DFT results

a bilayer of GaSe-type Ga2SSe (S-Ga-Ga-Se from the bottom) in AbbA CbbC stacking, sites lettered from the bottom, anions in capitals by r2SCAN+rVV10 → van der Waals gap (distance between facing atomic planes) 3.251 Å, interlayer shear mode frequency in the rigid-layer approximation 13.9 1/cm, rigid-layer LBM frequency 25.3 1/cm